DFT results

crystal	space group	system	method	remark	result
Y8Ru3Pt2	Cmmm	-	r²SCAN	-	electric field gradient V_zz at Pt -13.5 ×10²¹ V/m²; EFG asymmetry parameter η at the Pt site 0.05
Ca2Ni3O8	C2/m	holes	HSE06 + spin-orbit coupling	-	maximum PF/τ at 300 K 10 ×10¹⁰ W/(m K² s); maximum PF/τ at 600 K 16 ×10¹⁰ W/(m K² s); maximum PF/τ at 900 K 20 ×10¹⁰ W/(m K² s)
Ba2Mg6RhZn	R-3m, rhombohedral	-	r²SCAN	-	electron occupation of the 5p subshell per barium atom 6.0; DOS-weighted average of E − E_F over occupied Ba 5p states -14.29 eV; electron occupation of the 4d subshell per rhodium atom 9.1; DOS-weighted average of E − E_F over occupied Rh 4d states -2.17 eV; electron occupation of the 3d subshell per zinc atom 10; DOS-weighted average of E − E_F over occupied Zn 3d states -7.30 eV
Se0.47Te0.34As0.19 glass	-	-	r2SCAN with HSE06's shift	-	calculated Tauc band gap 1.164 eV; refractive index (1550 nm) 3.188
Zn2WO4	C2/c	W on Zn's site	r2SCAN with HSE06 band edges	-	classical ΔE_b for nonradiative electron capture at charge +1 0.31 eV; vertical emission energy for radiative electron capture by the +1 state 0.75 eV
Li4AuI5	R3m, rhombohedral	-	r2SCAN+rVV10	-	electric field gradient V_zz at Au 0.67 ×10²¹ V/m²; EFG asymmetry parameter η at the Au site 0.00; Au NQCC (absolute value) 8.89 MHz; highest zero-field quadrupole resonance frequency of the Au nuclei 4.45 MHz
ZrTiSe3	C2/m	-	r2SCAN + spin-orbit coupling	-	Ti orbital moment for magnetization along [0.19 0 1] -0.021 μ_B
TlAuCl2	R-3m, rhombohedral	-	r2SCAN+rVV10	-	electric field gradient V_zz at Au -35.1 ×10²¹ V/m²; EFG asymmetry parameter η at the Au site 0.00; Au NQCC (absolute value) 465 MHz; highest zero-field quadrupole resonance frequency of the Au nuclei 232 MHz
zinc-blende indium monoarsenide	-	neutral In vacancy (V_In), In-rich	r2SCAN+rVV10	ends as As on In's site beside a vacancy of As	E_form 3.24 eV
Ba2NiPd	R3m, rhombohedral	-	r2SCAN + spin-orbit coupling	-	orbital moment μ_L of Ni for spins parallel to the c axis 0.050 μ_B; orbital moment μ_L of Pd for spins parallel to the c axis 0.011 μ_B; Ni orbital moment for magnetization along [1 −1 0] 0.020 μ_B; Pd orbital moment for magnetization along [1 −1 0] 0.005 μ_B
m-zirconium oxide	-	substitutional Ta on the Zr site (Ta_Zr)	r2SCAN with HSE06 band edges	-	zero-phonon line for hole capture in charge state 0 4.33 eV
Cs2PdBr2F4	I4/mmm, tetragonal	-	r2SCAN+rVV10 shifted to the HSE06 gap	-	calculated offset of the absorption onset above the band gap 0.34 eV; optical absorption coefficient for vertical transitions at a wavelength of 589 nm 15 per μm